[SevenNet-0 (machine-learned potential)] Ba2InAsO6 (space group Fm-3m, cubic): formation energy per atom = -2.04 eV atom⁻¹
[SevenNet-l3i5 (machine-learned potential)] ZnSiSe3 (space group R-3, rhombohedral): formation energy per atom = -0.35 eV atom⁻¹
[PBEsol] CsYTlInI6 (space group R3): formation energy per atom = -1.25 eV atom⁻¹
[LDA] LuHBrI (space group P63mc, hexagonal): formation energy per atom = -1.62 eV atom⁻¹
[PBEsol] ScGeTe (space group P4/nmm, tetragonal): formation energy per atom = -0.87 eV atom⁻¹
[PBEsol] GaGeAs (space group R-3m, rhombohedral): formation energy per atom = -0.13 eV atom⁻¹
[r2SCAN] Ti2CO (space group P4/mmm, tetragonal): formation energy per atom = -1.90 eV atom⁻¹
[LDA] barium antimonide (BaSb) (space group P-6m2, hexagonal) (remark: doubtful: it includes the strain energy of another functional's geometry): formation energy per atom = -0.96 eV atom⁻¹
[r2SCAN] intermetallic BaCu2 (space group Fd-3m, cubic): formation energy per atom = 0.19 eV atom⁻¹
[LDA] Lu2NS (space group P63/mmc, hexagonal): formation energy per atom = -2.14 eV atom⁻¹
[vdW-DF-cx] indium rhodium nickel carbide (InRh2NiC) (space group P4/mmm, tetragonal): formation energy per atom = -0.10 eV atom⁻¹
[r2SCAN] ordered K0.5Rb1.5TlI3 (space group C2, monoclinic): formation energy per atom = -1.52 eV atom⁻¹
[PET-OMAD-S (machine-learned potential)] ZnHg3Se2Te2 (space group Cmm2): formation energy per atom = -0.24 eV atom⁻¹
[PBEsol] Hf2CO (space group I41/amd, tetragonal): formation energy per atom = -1.79 eV atom⁻¹
[r2SCAN+D3(BJ)] HfZrSnSe6 (space group P312): formation energy per atom = -1.13 eV atom⁻¹
[LDA] Hf3SeS (space group Cmcm, orthorhombic) (remark: doubtful: it includes the strain energy of another functional's geometry): formation energy per atom = -1.11 eV atom⁻¹
[PBEsol] ordered Rb0.5Cs0.5NaSe0.5S0.5 (space group Imm2, orthorhombic): formation energy per atom = -1.10 eV atom⁻¹
[HSE06] Sn4GeSeTe4 (space group R3m): formation energy per atom = -0.24 eV atom⁻¹
[SOGGA] ordered Ba0.5Sr0.5AgGa3 (space group Amm2, orthorhombic): formation energy per atom = -0.40 eV atom⁻¹
[LDA] Mo2NbSi2 (space group P4/mbm): formation energy per atom = -0.41 eV atom⁻¹
[r2SCAN] intermetallic Hf2Ni2Sn (space group Cmmm, orthorhombic): formation energy per atom = -0.53 eV atom⁻¹
[HSE06] intermetallic BaAgSn (space group Imm2, orthorhombic) (remark: doubtful: it includes the strain energy of another functional's geometry): formation energy per atom = -0.57 eV atom⁻¹
[LDA] MgP3 (space group R-3m) (remark: doubtful: it includes the strain energy of another functional's geometry): formation energy per atom = -0.15 eV atom⁻¹
[r2SCAN+D4+SOC] Ga5N4Sb (space group Cm, monoclinic) (remark: doubtful: it includes the strain energy of another functional's geometry): formation energy per atom = -0.28 eV atom⁻¹